{"compound": "Ge3Si5", "space_group": "No. 8", "system": "+1% uniaxial strain along [100]", "method": "DFT-LDA", "theoretical band gap [eV]": 0.4}
{"compound": "Mg2AsI", "space_group": "P3m1", "system": "-1.5% biaxial strain in the (10-10) plane", "method": "r²SCAN0", "theoretical band gap [eV]": 3.4}
{"compound": "Sc2Ge2Te5", "space_group": "No. 164", "method": "DFT (PBE)", "theoretical band gap [eV]": 0.6}
{"compound": "In3AlN4", "space_group": "No. 6", "system": "+0.75% biaxial strain in the (100) plane", "method": "DFT (PBEsol)", "theoretical band gap [eV]": 0.4}
{"compound": "SrAl2Te4", "space_group": "No. 97", "system": "on the lattice of BaAl2Te4", "method": "HSE06@PBE", "theoretical band gap [eV]": 2.0}
{"compound": "Ga2S2Se", "space_group": "No. 44", "system": "+2.4% biaxial strain in the (100) plane", "method": "HSE06@PBE", "theoretical band gap [eV]": 1.3}
{"compound": "Sc3InN4", "space_group": "No. 166", "system": "at 10 GPa", "method": "vdW-DF-cx", "theoretical band gap [eV]": 0.6}
{"compound": "Ta3NbSe16I2", "space_group": "F222", "method": "DFT (PBE)", "theoretical band gap [eV]": 0.2}
{"compound": "TaNbO5", "space_group": "No. 11", "method": "PBE0@PBE", "theoretical band gap [eV]": 4.4}
{"compound": "Mg2Pb3S4Se", "space_group": "No. 44", "system": "+0.75% shear strain between [001] and [100]", "method": "DFT (PBEsol)", "theoretical band gap [eV]": 0.7}
{"compound": "Sn2SiGeO8", "space_group": "No. 65", "method": "HSE06@PBE", "theoretical band gap [eV]": 3.3}
{"compound": "Mn2Ir3Au3", "space_group": "P-4m2", "method": "DFT (PBE)", "theoretical band gap [eV]": 0.0}
{"compound": "NbVCN", "space_group": "Pmm2", "method": "DFT (PBE)", "theoretical band gap [eV]": 0.0}
{"compound": "rutile germanium dioxide", "method": "HSE06@PBE", "theoretical band gap [eV]": 3.0, "lab value": "band gap 4.68 eV (rutile)"}
{"compound": "CdZnTe2", "space_group": "No. 160", "method": "WC", "theoretical band gap [eV]": 0.8}
{"compound": "Ba2Hf7S16", "space_group": "No. 148", "method": "HSE06@PBE", "theoretical band gap [eV]": 2.6}